Calculated properties

r2SCAN gives Rh3SmC [Pm-3m] a states at the Fermi level per eV per atom of its element (Sm 5d) of 0.020, a states at the Fermi level per eV per atom of its element (Rh 4d) of 0.14 and a states at the Fermi level per eV per atom of its element (C 2p) of 0.080.

r2SCAN predicts that trigonal Zn<sub>6</sub>PtSr<sub>2</sub> [P-3m1, No. 164] has a mean Bader charge (Sr) of 1.33 e, a mean Bader charge (Pt) of -1.44 e and a mean Bader charge (Zn) of -0.20 e.

r2SCAN+rVV10 gives monoclinic PbLiCsCl<sub>4</sub> [P2<sub>1</sub>/m, No. 11] an energy above hull of 25 meV/atom, a cohesive energy of 3.43 eV/atom, a density of 4.11 g/cm³ and a formation energy with spin-orbit coupling of -1.849 eV/atom.

r2SCAN predicts that monoclinic Pb<sub>2</sub>TlCs<sub>2</sub>F<sub>7</sub> [C2/m, No. 12] has a distance to the next valence band of 0.32 eV.

r2SCAN predicts that tetragonal Pt<sub>6</sub>NiCo [P4/mmm, No. 123] has a mean Bader basin volume (Co) of 9.6 Å³, a mean Bader basin volume (Ni) of 9.9 Å³ and a mean Bader basin volume (Pt) of 15.9 Å³.

r2SCAN predicts that monoclinic LiK<sub>2</sub>PO<sub>4</sub> [C2/m, No. 12] has a computed band gap of 5.73 eV.

r2SCAN predicts that Ca12Be17O29 [F-43m] has an electrons per atom (filled shells, O 2p) of 5.2 and a band centre from the valence band top (filled shells, O 2p) of -2.21 eV.

r2SCAN gives tetragonal FeMg<sub>2</sub>Sc<sub>2</sub> [I4/mmm, No. 139] a nearest neighbours (Sc–Fe) of 2.76 Å and a nearest neighbours (Mg–Mg) of 3.11 Å.